DFT results

PBEsol on HSE06 geometries run on cubic BN (boron nitride) in F-43m, cubic, vacant B site (VB), charge -1, spin 1, about Cs symmetry, nucleus: N with 3 B at 1.51 to 1.52 Å, with the most spin, mean of 2 alike (remark: not a gapped ground state in this method) finished: isotropic part of the nitrogen-14 hyperfine tensor = 17.4 MHz, nitrogen-14 anisotropic hyperfine parameter (A∥ − a)/2 = 12.4 MHz, ¹⁴N NQCC = 0.88 MHz, local spin population from Voronoi analysis = 0.476 electrons
PBEsol on HSE06 geometries run on wurtzite gallium nitride, Ga-site Ti (TiGa), charge 0, spin 1/2, about Cs symmetry, nucleus: N with 3 Ga at 1.93 to 1.96 Å and 1 Ti at 1.99 Å, 1.99 Å from the atom with the most spin finished: isotropic part of the nitrogen-14 hyperfine tensor = -0.02 MHz, nitrogen-14 anisotropic hyperfine parameter (A∥ − a)/2 = 0.19 MHz, ¹⁴N NQCC = -1.55 MHz, local spin population from Voronoi analysis = 0.003 electrons
DD-PBE0 on HSE06 geometries run on β-silicon nitride in P63/m, hexagonal, Ta at an interstitial site (Ta_{i}), charge +1, spin 1, about S6 symmetry, nucleus: N with 3 Si at 1.73 to 1.74 Å, 3.29 Å from the atom with the most spin, mean of 6 alike finished: isotropic part of the nitrogen-14 hyperfine tensor = 1.92 MHz, nitrogen-14 anisotropic hyperfine parameter (A∥ − a)/2 = 0.47 MHz, ¹⁴N NQCC = -2.33 MHz, local spin population from Voronoi analysis = 0.028 electrons
r2SCAN on HSE06 geometries run on sinoite (disilicon dinitride oxide), Si-site Fe (FeSi), charge -2, spin 2, about C1 symmetry, nucleus: N with 2 Si at 1.64 Å and 1 Fe at 1.98 Å, 1.98 Å from the atom with the most spin (remark: in a test radical the isotropic part was over 25% off the all-electron value) finished: isotropic part of the nitrogen-14 hyperfine tensor = 3.21 MHz, nitrogen-14 anisotropic hyperfine parameter (A∥ − a)/2 = 0.62 MHz
DD-PBE0 on HSE06 geometries run on wurtzite aluminum nitride, Al-site B paired with a vacant Al site (BAl–VAl), charge 0, spin 3/2, about C1 symmetry, nucleus: N with 1 B at 1.59 Å and 2 Al at 1.93 to 1.94 Å, with the most spin finished: isotropic part of the nitrogen-14 hyperfine tensor = 9.69 MHz, nitrogen-14 anisotropic hyperfine parameter (A∥ − a)/2 = 12.3 MHz, ¹⁴N NQCC = 4.42 MHz, local spin population from Voronoi analysis = 0.783 electrons